First-principles data

Q: What does GGA-PBEsol give for K3Au3As2 in R-3m?
A: The hole effective mass mh* harmonically averaged over directions is 0.352 mₑ, the arithmetic mean of the Voigt and Reuss shear moduli is 10.53 GPa, the VRH-averaged elastic modulus E is 27.90 GPa, the C11 is 41.76 GPa, the C12 is 13.22 GPa and the C13 is 19.65 GPa.

Q: What does r²SCAN give for Sc2In2Al3N7 in Cm (remark: doubtful)?
A: The hole effective mass mh* harmonically averaged over directions is 1.102 mₑ.

Task: estimate the SG4 result for Mg2CdHgZn4Te8 in Amm2.
Answer: hole effective mass mh* harmonically averaged over directions 0.215 mₑ and energy of mixing ΔE_mix (reference states: MgCdZn2Te4 and MgHgZn2Te4, both in space group I-42m) -0.008 meV per atom

Q: What does DFT-LDA give for orthorhombic Au2 Se4 Sn1 Sr1 in I222, no. 23?
A: The hole effective mass mh* harmonically averaged over directions is 0.463 mₑ.

Task: estimate the GGA-PBEsol result for orthorhombic As2 Ca1 Sr1 Zn1 in Cmc21, no. 36.
Answer: hole effective mass mh* harmonically averaged over directions 0.231 mₑ, arithmetic mean of the Voigt and Reuss shear moduli 31.44 GPa, VRH-averaged elastic modulus E 77.64 GPa, Voigt-Reuss-Hill Poisson ratio ν_VRH 0.235 and longitudinal sound velocity vl (polycrystalline) 4.399 km/s

Task: estimate the r²SCAN+rVV10 result for triclinic Mo1 Pt2 S4 Se1 Te1 in P1, no. 1 (remark: doubtful: the gap is so narrow that the bands may be inverted).
Answer: hole effective mass mh* harmonically averaged over directions 0.821 mₑ

Task: estimate the HLE16 result for monoclinic Ca3 Cl6 Hg3 O6 Pb1 Sn2 in Cm, no. 8.
Answer: hole effective mass mh* harmonically averaged over directions 1.887 mₑ

Q: What does GGA-PBEsol give for trigonal Mn1 O6 Sr1 Te1 in P312, no. 149?
A: The hole effective mass mh* harmonically averaged over directions is 3.686 mₑ, the arithmetic mean of the Voigt and Reuss shear moduli is 50.52 GPa, the VRH-averaged elastic modulus E is 130.8 GPa, the C11 is 231.8 GPa, the C12 is 104.4 GPa and the C13 is 58.15 GPa.

Task: estimate the r²SCAN result for CsRbK4Br6 in C2/m.
Answer: hole effective mass mh* harmonically averaged over directions 1.499 mₑ and energy of mixing ΔE_mix (reference states: CsK2Br3 and RbK2Br3, both in space group P-3m1) 1.924 meV per atom

Q: What does r²SCAN give for hexagonal Cd3 S1 Se1 Te1 in P63mc, no. 186?
A: The hole effective mass mh* harmonically averaged over directions is 0.336 mₑ.

Q: What does TASK give for TlCdSbCl6 in P312?
A: The hole effective mass mh* harmonically averaged over directions is 1.840 mₑ.

Q: What does GGA-PBEsol give for rhombohedral Al1 In5 P6 in R3, no. 146?
A: The hole effective mass mh* harmonically averaged over directions is 0.212 mₑ.

Task: estimate the DFT-LDA result for NbGaF6 in Fm-3m.
Answer: hole effective mass mh* harmonically averaged over directions 0.857 mₑ

Task: estimate the GGA-PBEsol result for monoclinic Al4 As2 Cd1 Sb2 Se1 in Pm, no. 6.
Answer: hole effective mass mh* harmonically averaged over directions 0.213 mₑ, median optical transition energy E_med 3.851 eV and energy of mixing ΔE_mix (reference states: CdAl4As4Se and CdAl4Sb4Se, both in space group R3m) 20.71 meV per atom

Task: estimate the GGA-PBEsol result for monoclinic Al3 Ga1 In2 N7 Y1 in Cm, no. 8 (remark: doubtful).
Answer: hole effective mass mh* harmonically averaged over directions 0.692 mₑ

Task: estimate the r²SCAN+rVV10 result for Cs2IBr3F2 in I4mm.
Answer: hole effective mass mh* harmonically averaged over directions 1.717 mₑ and energy of mixing ΔE_mix (reference states: CsI2F and CsBr2F, both in space group P4/mmm) -24.12 meV per atom

Q: What does SCAN+rVV10 give for Cs4RhO4 in I4/m (remark: not the ground state)?
A: The hole effective mass mh* harmonically averaged over directions is 4.079 mₑ and the maximum atom-resolved spin moment is 1.635 Bohr magnetons.

Q: What does r²SCAN+D3(BJ) give for Sc2AlInSe6 in Cm?
A: The hole effective mass mh* harmonically averaged over directions is 0.671 mₑ.

Task: estimate the GGA-PBEsol result for tetragonal Ba1 Mg1 O6 Zr2 in I-42m, no. 121.
Answer: hole effective mass mh* harmonically averaged over directions 1.268 mₑ

Task: estimate the mBJ result for monoclinic Ag2 Al2 S1 Se3 in C2, no. 5 (remark: doubtful).
Answer: hole effective mass mh* harmonically averaged over directions 1.311 mₑ

Task: estimate the r²SCAN+rVV10 result for monoclinic Cu1 Ni1 O7 V2 in Cc, no. 9 (remark: doubtful).
Answer: hole effective mass mh* harmonically averaged over directions 2.043 mₑ

Task: estimate the rMS-RPBEl result for orthorhombic Cu2 Hg1 S2 Se2 Si1 in Fmm2, no. 42.
Answer: hole effective mass mh* harmonically averaged over directions 0.359 mₑ

Q: What does r²SCAN give for orthorhombic As3 Cs1 K1 in Fmmm, no. 69?
A: The hole effective mass mh* harmonically averaged over directions is 0.511 mₑ.

Q: What does r²SCAN+D3(BJ) give for monoclinic MgGeO3 (magnesium metagermanate) in P21/m, no. 11?
A: The hole effective mass mh* harmonically averaged over directions is 3.563 mₑ.